Simulation summary

DFT-r2SCAN predicts that Be replacing Si in orthorhombic MgSiN₂ (substitution level 1/8) has a theoretical widest band gap in the vicinity of the Fermi level of 4.039 eV and a theoretical occupied-unoccupied gap of 0.134 eV. Measurements on undoped MgSiN2 (Pna21) find a band gap of 5.6 eV (X-ray emission and absorption).
MACE-MPA-0 (machine-learned potential) predicts that orthorhombic Al₄Ni₂TaTi (Pmm2) has an arithmetic mean of the Voigt and Reuss shear moduli of 44.61 GPa, an aggregate Young's modulus Y (VRH) of 121.6 GPa, a Hill-averaged Poisson ratio of 0.363, a speed of sound (longitudinal, polycrystalline) of 5.627 km/s, a shear sound speed (polycrystalline) of 2.612 km/s and a Debye temperature from elastic constants of 359.9 K.
DFT (LDA) predicts that orthorhombic Cd₉YCe₂ (Immm) has a magnetization M of 0.15 Bohr magnetons per atom.
r²SCAN+rVV10 gives Na substituting for Ca in CaZrF6 (Cmme) (1 in 4) a net μ_spin per cell of 1 μB and a largest local magnetic moment (spin contribution) of 0.156 μB.
DFT-HSE06 gives a (110) slab of tetragonal Ti₂ZrC₃ (I4/mmm) (8.9 Å thin film) a WF of 4.22 eV.
BEEF-vdW gives a (101) slab of tetragonal AgNiZr₄ (P4/mcc) (6.2 Å thin film) (remark: doubtful: it includes the strain energy of another functional's geometry) a surface energy per unit area of 1.61 J/m2.
MS1 predicts that a neutral vacancy on the N sublattice (site 2 of 8) in monoclinic Al₄GaSc₃N₈ (Cm) (32 atoms/cell) (remark: doubtful) has a net μ_spin per cell of 0.499 μB and a largest local magnetic moment (spin contribution) of 0.073 μB.
DFT-r2SCAN predicts that a neutral Te-on-As antisite defect in rhombohedral La₂AsTe (R3̄m) (28-atom cell, μ_i = μ_i(pure element)) has an E_form of 0.19 eV.
DFT-r2SCAN gives a neutral Ni-on-Zr antisite in Zr2NiAsP (P63/mmc) (30-atom cell, from the pure elements) an E_form of 3.17 eV.
DFT-PBEsol predicts that Ca4In3 (R-3) has a bulk modulus B_0 of 35 GPa.
DFT-PBEsol gives tetragonal MgFr₂F₄ (I4/mmm) a mean atomic volume of 19.2 Å^3/atom.
DFT-PBEsol predicts that a (001) slab of orthorhombic Pt₂YGe (Pnma) (8.3 Å thin film) has a WF of 3.77 eV.
DFT-HSE06 predicts that InAu2Sb (R-3m) has a theoretical band gap E_g of 0.00 eV.
PET-OMAD-S (machine-learned potential) gives orthorhombic AuCaSr₂ (Pnma) a ΔH_f of -0.42 eV atom⁻¹.
vdW-DF-C09 predicts that a (100) slab of monoclinic SnAg₂BaS₂Se₂ (C2) (4.1 Å thin film) (remark: doubtful: it includes the strain energy of another functional's geometry) has a surface energy per unit area of 0.50 J/m2.
GAM predicts that monoclinic CdMg₅Se₆ (C2/m) (remark: doubtful: it includes the strain energy of another functional's geometry) has a ΔH_f of -0.60 eV atom⁻¹.